orthorhombic SnAu2SrSe4 in I222, no. 23 was studied in hybrid DFT (HSE06), where its calculated least direct gap equals 1.33 eV.
The (01-12) surface plane of dolomite-type BaSnB2O6 was studied in DFT (r2SCAN), where its surface energy equals 0.8 J/m².
orthorhombic ZnCaGeO4 in Pnma, no. 62 was studied in DFT (r2SCAN), where its formation energy equals -2.3 eV per atom.
Within DFT (r2SCAN), the (001) surface plane of tetragonal GaY5S4 in I4/m, no. 87 is found to have a work function of 2.8 eV.
triclinic BeLa7Ca16Sb8O48 in P1, no. 1 was studied in r2SCANh, where its calculated band gap equals 1.9 eV.
CeNb3O9 in Pna21 was studied in DFT (r2SCAN) (remark: the magnetic order is undecided), where its net magnetic moment equals 0.1 μB per atom.
LaAg2AlS4 in I222 was studied in r2SCAN+rVV10, where its volume equals 21 Å³ per atom.
O3-CoNaO2 in R-3m, no. 166 was studied in r2SCAN+U, where its bulk modulus equals 159 GPa.
The (001) surface plane of monoclinic Sr4Li4Sb3As in Pm, no. 6 was studied in r2SCAN+rVV10, where its surface energy equals 0.8 J/m².
Within DFT (r2SCAN), the (10-11) surface plane of rhombohedral Ir2MnReHf4 in R-3m, no. 166 (spin-restricted) is found to have a surface energy of 2.8 J/m².
α-B2O3 was studied in HSEsol, where its formation energy equals -2.5 eV per atom. In the lab, it shows a formation enthalpy of -1272.8 kJ/mol (α (hexagonal), single crystal).
Within DFT (r2SCAN), monoclinic LaO2F in P2_1/m, no. 11 (spin-restricted) is found to have a density of 5.93 g/cm³ and a cohesive energy of 5.61 eV/atom.
Within DFT (r2SCAN), rhombohedral Al3Ni4Si in R3, no. 146 is found to have a net magnetic moment of 0.0 μB per atom.
The (150) surface of TiTaB3 in Cmcm was studied in DFT (r2SCAN), where its surface energy equals 3.6 J/m².
Within DFT (r2SCAN), the (10-13) surface plane of C40 TaSi2 in P6_422, no. 181 is found to have a surface energy of 2.3 J/m².
rhombohedral Pt2KTe3 in R-3m, no. 166 (elements: metals) was studied in r2SCAN+rVV10, where its energy of the cheapest swap of two unlike atoms equals 2.80 eV.
The (30-1) surface plane of monoclinic Ga2Ni3GeSi3 in Cm, no. 8 (spin-restricted) was studied in DFT (r2SCAN), where its surface energy equals 1.2 J/m².
Within r2SCAN+rVV10, Rb4Y2CdHfO8 in C2/m is found to have a volume of 16 Å³ per atom.
hexagonal Au3Cu2Ti4C3 in P6_3/mmc, no. 194 was studied in DFT (r2SCAN), where its density equals 9.93 g/cm³, its energy above competing phases equals 50 meV/atom, its cohesive energy equals 5.53 eV/atom and its states at Fermi level equals 0.32 per eV per atom.
Within hybrid DFT (HSE06), monoclinic As2O5 in P2_1/c, no. 14 is found to have a calculated least direct gap of 3.28 eV and a calculated band gap with spin-orbit coupling of 3.24 eV.
Within hybrid DFT (HSE06), rhombohedral ZnHfB2O6 in R-3, no. 148 is found to have a net magnetic moment of 0.0 μB per atom.
Within DFT (r2SCAN), monoclinic HgAgLiGeS4 in Pc, no. 7 is found to have a bulk modulus of 48 GPa.
Within hybrid DFT (HSE06), trigonal KSb3O8 in P-3m1, no. 164 is found to have a net magnetic moment of 0.0 μB per atom.
Within DFT (r2SCAN), monoclinic Lu2Ge2O7 in C2/m, no. 12 (spin-restricted) is found to have a bulk modulus of 142 GPa.